Simulation summary

At the optB88-vdW//r2SCAN+rVV10 level, a full inhibitor layer of CF3C2H4SH (bound by CF3C2H4SH → C3H4SF3* + ½ H2) on clean (110) facet of Mo (grafting density 5.9 molecules/nm², 1.54 nm² simulation cell) (remark: r2SCAN+rVV10 missed its lab check on layers' densities and losses; its electronic state is in doubt) shows an average reaction energy per molecule of -2.43 eV and an energy change on re-adsorption of the most loosely bound inhibitor molecule of -2.09 eV. According to HSE06-D3(BJ)//r2SCAN+rVV10, a full inhibitor layer of pivalic acid (bound by tBuCOOH + OH* → C5H9O2* + H2O) on amorphous Al2O3 with 7.2 OH per nm² (1.11 nm² cell, 3.6 molecules per nm²) (remark: r2SCAN+rVV10 missed its lab check on layers' densities and losses; one patch of a glass that a learned potential made; the slab has a lower form) has an average reaction energy per molecule of -0.59 eV and an energy change on re-adsorption of the most loosely bound inhibitor molecule of -0.12 eV. According to HSE06-D3(BJ)//r2SCAN+rVV10, a full inhibitor layer of tris(dimethylamino)(methyl)silane (bound by SiMe(NMe2)3 + H* → SiC5H15N2* + C2H7N) on amorphous HfO2 with 6.7 OH per 100 Å² of surface (grafting density 1.7 molecules/nm², 1.19 nm² simulation cell) (remark: r2SCAN+rVV10 missed its lab check on layers' densities and losses; one patch of a glass that a learned potential made; this layer may not form) has an average reaction energy per molecule of -1.62 eV and an energy change on re-adsorption of the most loosely bound inhibitor molecule of -1.64 eV. According to optB88-vdW//r2SCAN+rVV10, a full inhibitor layer of imidazole (bound by imidazole → C3H3N2* + ½ H2) on bare Cu(111) (1.48 nm² cell, 6.1 molecules per nm²) (remark: r2SCAN+rVV10 missed its lab check on layers' densities and losses) has an average reaction energy per molecule of -0.40 eV and an energy change on re-adsorption of the most loosely bound inhibitor molecule of -0.14 eV. At the HSE06-D3(BJ)//r2SCAN+rVV10 level, a full inhibitor layer of dichlorodimethylsilane (bound by SiMe2Cl2 + H* → SiC2H6Cl* + HCl) on amorphous Si3N4 surface with 4.3 NH2 nm⁻² and 4.3 NH nm⁻² (grafting density 2.6 molecules/nm², 1.16 nm² simulation cell) (remark: r2SCAN+rVV10 missed its lab check on layers' densities and losses; one patch of a glass that a learned potential made; the slab has a lower form) shows an average reaction energy per molecule of -0.16 eV and an energy change on re-adsorption of the most loosely bound inhibitor molecule of 0.03 eV. According to RPBE//r2SCAN+rVV10, a full inhibitor layer of butylamine (bound by BuNH2 → C4H10N* + ½ H2) on bare W(110) (1.48 nm² cell, 6.1 molecules per nm²) (remark: r2SCAN+rVV10 missed its lab check on layers' densities and losses; this form may be reached only by further steps) has an average reaction energy per molecule of 0.01 eV and an energy change on re-adsorption of the most loosely bound inhibitor molecule of 1.19 eV. At the rev-vdW-DF2//r2SCAN+rVV10 level, a full inhibitor layer of isopropanol (bound by iPrOH → C3H7O* + ½ H2) on bare TiN(100) (1.78 nm² cell, 5.0 molecules per nm²) (remark: r2SCAN+rVV10 missed its lab check on layers' densities and losses; its electronic state is in doubt) shows an average reaction energy per molecule of -1.31 eV and an energy change on re-adsorption of the most loosely bound inhibitor molecule of -1.13 eV. At the optB88-vdW//r2SCAN+rVV10 level, a full inhibitor layer of butanethiol (bound by BuSH + OH* → C4H9S* + H2O) on amorphous WO3 slab with a surface OH density of 4.1 per nm², modeling the native oxide on tungsten (grafting density 4.1 molecules/nm², 1.46 nm² simulation cell) (remark: r2SCAN+rVV10 missed its lab check on layers' densities and losses; one patch of a glass that a learned potential made; the full layer is unfavourable at 200 °C and 100 Pa; this layer may not form) shows an average reaction energy per molecule of -0.01 eV and an energy change on re-adsorption of the most loosely bound inhibitor molecule of 0.11 eV.